Computed values

HSE06+D3 predicts that beryllium telluride (BeTe) (#194) has a density ρ of 6.31 g/cc and an energy relative to competing phases of 484 meV per atom. In the lab, BeTe (F-43m) shows a density of 5.09 g/cm³.

r2SCAN+rVV10 predicts that the barium yttrium indium oxide Ba6Y17InO32 (#6) has a V/N of 15.2 A^3/atom.

r2SCAN+U predicts that the yttrium copper oxide YCuO3 (#67) has a density ρ of 5.43 g/cc and an energy relative to competing phases of 103 meV per atom.

r2SCAN+rVV10 predicts that Ta2SiTe4 (#2) has a computed bandgap energy of 0.13 eV.

DFT (r2SCAN) predicts that In2SeS (#160) has a bulk modulus B of 21 GPa.

DFT (r2SCAN) gives YTa2O5N (#4) an enthalpy of formation of -3.05 eV per atom.

Boltzmann equation in PET-MAD, on a structure that the potential relaxed and DFT didn't gives magnesium sulfide (MgS) (#225) (temperature: 300) a mean LTC at 300 K (phonon Boltzmann equation, machine-learned force field) of 17.85 W/m-K, a phonon thermal conductivity in the direction of highest conductivity at 300 K from Boltzmann transport calculations with an ML potential of 17.85 W/m-K, a Boltzmann-transport lattice thermal conductivity κl along the poorest-conducting direction at 300 K from a machine-learned force field of 17.85 W/m-K, a lattice thermal conductivity anisotropy ratio κ_max/κ_min at 300 K (BTE, machine-learned potential) of 1.00, an isotropic average of κl at 300 K in the absence of isotopic disorder (MLFF-based Boltzmann transport calculation) of 18.81 W/m-K and a mean frequency-normalised phonon linewidth at 300 K from MLIP-based Boltzmann transport of 1.31 %.

r2SCAN+DMFT at 600 K with a fixed double counting predicts that the titanium iron antimonide Ti4Fe5Sb4 (#215) (double counting: fixed, bands: r2scan, kelvin: 600) (remark: with mostly assumed scattering) has a paramagnetic DMFT electronic thermal conductivity at 600 K of 5.1 W/m-K.

DFT (r2SCAN) gives the (11-2) facet of neodymium actinium beryllium oxide NdAc3Be4O10 (#1) (remark: may be polar) a specific surface energy of 1.42 J/m².

DFT (r2SCAN) gives CuAl4As3TeSe (#44) a shear modulus of 37 GPa and a Young's modulus of 95 GPa.

AMSET (on r2SCAN's bands) predicts that ScSbO4 (#13) (wavelength: 193, thickness: 2000, diameter: 80, bias: 5, gap: HSE06, bands: semilocal) has an electron drift mobility in the photodiode of 84.9 cm2/V·s and a hole mobility in the photodiode of 7.6 cm2/V·s.

DFT (r2SCAN) predicts that the lithium manganese telluride LiMn2Te3 (#160) has a bulk modulus B of 35 GPa.

DFT (r2SCAN) gives the (231) facet of intermetallic PtAu4 (#87) a specific surface energy of 1.10 J/m².

DFT (r2SCAN) predicts that Mo8Si15 (I4/mmm) has a computed bandgap energy of 0.00 eV.

r2SCAN+rVV10 predicts that SiP (P-62c) has a density ρ of 2.30 g/cc, an energy relative to competing phases of 11 meV per atom and an energy of cohesion of 4.34 eV per atom. Measurements on SiP (Cmc21) find a density of 2.4 g/cm³ (powder).

DFT (r2SCAN) predicts that pyrochlore bismuth ruthenate has a largest atom-resolved magnetic moment of 0.97 μB, a μ0M of 0.00 T, a Fermi-level spin polarization magnitude of 0.00 % and an energy gain of the FM state over the most stable alternative spin configuration of -78 meV per magnetic atom.

r2SCAN with the coupling to phonons gives anti-Th3P4-type Pr4As3 a linear specific heat coefficient at the r2SCAN level of 32.77 mJ/(mol K²).

DFT (r2SCAN) predicts that the platinum tin oxide PtSnO4 (#109) has a phonon thermal conductivity κph in the direction where it is highest, from the Boltzmann equation with r2SCAN at 300 K of 25.08 W/m-K.

r2SCAN+rVV10 gives the (01-11) facet of intermetallic Au2Al3 (#164) a specific surface energy of 0.99 J/m².

isotropic Eliashberg theory in r2SCAN gives RhCu3Be4 (Im-3m) (spin-orbit: if heavy) a r2SCAN superconducting transition temperature from isotropic Eliashberg theory including any spin-orbit correction of 2.9 K.

hybrid DFT (HSE06) gives the barium lanthanum selenide BaLa2Se4 (#122) an enthalpy of formation of -2.29 eV per atom.

DFT (r2SCAN) gives the lithium magnesium selenide Li2MgSe2 (#156) an electronic dielectric permittivity εel (r2SCAN meta-GGA) of 4.50.

DFT (r2SCAN) gives the hafnium nitride Hf6N5 (#12) a mean imaginary relative permittivity ε″ due to interband transitions in the 800–2500 nm range of 40.6, a spectrally averaged (700–1350 nm) volume-normalised absorption of a small nanosphere in water of 4.1 μm² per μm³ and a spectrally averaged (400–700 nm) volume-normalised absorption of a small nanosphere in water of 18.0 μm² per μm³.

r2SCAN, from the Fermi surface gives the hafnium zirconium nitride Hf3ZrN4 (#221) an average Drude plasma frequency of 8.91 eV.

r2SCAN+rVV10 gives the sodium copper sulfide NaCu5S3 (#182) a total magnetic moment per atom of 0.00 Bohr magnetons per atom.

DFT (r2SCAN) predicts that the barium tungsten oxide Ba2WO5 (#108) has a density ρ of 6.21 g/cc and an energy of cohesion of 6.14 eV per atom.

the Bethe-Salpeter equation for an X-ray absorption spectrum (on r2SCAN's bands) predicts that K6(O2)Br4 (#167) (element: O) has a BSE absorption cross-section at the first O K-edge peak of 5.08 Mb.

DFT (r2SCAN) gives the palladium phosphide PdP (#194) a total magnetic moment per atom of 0.00 Bohr magnetons per atom.

the RPA on the rivals' mixture (on r2SCAN's orbitals) gives the barium silver phosphide BaAgP3 (#19) a RPA energy with respect to decomposition products of 103 meV per atom.

DFT (r2SCAN) gives CaAlSiH (#156) (window: 350 550) a dominant Raman peak position (350–550 cm⁻¹ window) of 444 cm⁻¹, a Raman scattering efficiency of the strongest peak in the 350–550 cm⁻¹ range of 52.8 10⁻⁹ per cm and steradian, a total Raman scattering efficiency in the 350–550 cm⁻¹ range (excluding LO modes) of 52.8 10⁻⁹ per cm and steradian, an integrated intensity of the strongest Raman peak between 350 and 550 cm⁻¹ relative to the whole spectrum of 1 % and a highest zone-centre vibrational wavenumber excluding the longitudinal-optical (LO) shift of 1307 cm⁻¹.

hybrid DFT (HSE06) gives Lu4HfGe2O12 (#2) a computed bandgap energy of 4.85 eV.

DFT (r2SCAN) predicts that the lanthanum gallium oxide LaGaO (#129) has a density ρ of 5.53 g/cc, an energy of cohesion of 5.37 eV per atom and a D(EF) of 0.335 per eV per atom.